Q: What does r²SCAN+rVV10 give for the band of the wag of SiH2 bonded to Cl and Ge (one mode per cell) at the reacting site after the step SiH2Cl2(g) → SiH2Cl* + Cl* (at neighbouring atoms of two dimers in one row (bare Ge and bare Ge)) on otherwise H-covered Si(001)-2×1 (2.4 nm² cell) (remark: not checked against measurements; this method's intensities are noisy on Si and Ge, and weak ones by twofold or more; the product may have lower forms)?
A: The infrared band strength per cell for out-of-plane polarisation is 110 km/mol.

Task: estimate the r²SCAN+rVV10 result for the band of the bend of OH bonded to Si (mixed with the motion of the slab's own bonds; the 2nd highest in wavenumber of 3 such; one mode per cell) at the reacting site before the step Hf-O-H* + HfCl4 → Hf-O-HfCl3* + HCl (earlier: HfCl4 binds at O-H and loses Cl as HCl, then H2O replaces the grafted group's Cl with OH, releasing HCl (three times)) on Q³ α-cristobalite SiO₂(101) surface (4.9 SiOH nm⁻²) (1.6 nm² cell) (remark: not checked against measurements).
Answer: infrared band strength per cell for out-of-plane polarisation 5.6 km/mol

Task: estimate the rev-vdW-DF2 result for the band of the bend of OH bonded to Al (mixed with the Al-O stretch of OH bonded to Al; torsion of OH2 bonded to Al; the lower in wavenumber of 2 such; 7 modes per cell) on AlN(0001), with OH on three in four of the top Al atoms and H2O on the rest (1.0 nm² cell) (remark: not checked against measurements; the slab has an unscreened polarization field).
Answer: infrared band strength per cell for out-of-plane polarisation 300 km/mol

Q: What does PBEsol give for the band of the Ge-H stretch of GeH bonded to three Ge (one mode per cell) at the reacting site before the step GeH3(g) + H* → GeH4(g) (at a surface Ge atom) on H-terminated Ge(111) (1.2 nm² cell) (remark: not checked against measurements)?
A: The infrared band strength per cell for out-of-plane polarisation is 22 km/mol.

Task: estimate the PBEsol result for the band of the antisymmetric N-C stretch of CH3 bonded to N (mixed with the skeletal bend at Hf bonded to five N; rock of CH3 bonded to N; 2 modes per cell) at the reacting site after the step N-H* + Hf(NMe2)4 → N-Hf(NMe2)3* + HNMe2 on β-Si3N4(0001) with 6.0 NH2 and 6.0 NH per nm² (1.5 nm² cell) (remark: not checked against measurements; the product may have lower forms).
Answer: infrared band strength per cell for out-of-plane polarisation 13 km/mol

Q: What does PBEsol give for the band of the O-H stretch of hydrogen-bonded OH bonded to two Al (the higher in wavenumber of 2 such; one mode per cell) at the reacting site after the step O-H* + Hf(MeCp)2Me(OMe) → O-Hf(MeCp)2(OMe)* + CH4 on hydroxylated α-Al₂O₃(0001) with a bridging OH density of 15.3 nm⁻² (1.4 nm² cell) (remark: not checked against measurements; the product may have lower forms)?
A: The infrared band strength per cell for out-of-plane polarisation is 180 km/mol.

Q: What does rev-vdW-DF2 give for the band of the bend of OH bonded to two Hf (the 2nd highest in wavenumber of 5 such; one mode per cell) at the reacting site after the step O-H* + HfCl4 → O-HfCl3* + HCl on hydroxylated monoclinic HfO2(001), with 7.6 bridging OH per nm² (1.1 nm² cell) (remark: not checked against measurements; the product may have lower forms)?
A: The infrared band strength per cell for out-of-plane polarisation is 0.7 km/mol.

Task: estimate the r²SCAN+rVV10 result for the band of the symmetric B-Cl stretch of Cl bonded to B and Ru (mixed with the motion of the slab's own bonds; skeletal bend at Ru bonded to B, Cl and 9 Ru; one mode per cell) at the reacting site after the step BCl3 → BCl2* + Cl* on clean Ru(0001) (1.0 nm² cell) (remark: not checked against measurements; the product may have lower forms).
Answer: infrared band strength per cell for out-of-plane polarisation 2.6 km/mol